Calculated properties

* chalcopyrite zinc silicon arsenide (#122): r2SCAN hydrostatic charge constant (dh) 0.0 pC/N, highest piezoelectric charge constant in shear 2.56 pC/N, highest piezoelectric coupling k² for thickness-shear vibration 0.2 %
* monoclinic sodium zinc orthosilicate (Na2ZnSiO4) (#7): r²SCAN+rVV10 hydrostatic charge constant (dh) 2.8 pC/N, highest piezoelectric charge constant in shear 21.9 pC/N, highest piezoelectric coupling k² for thickness-shear vibration 20.4 %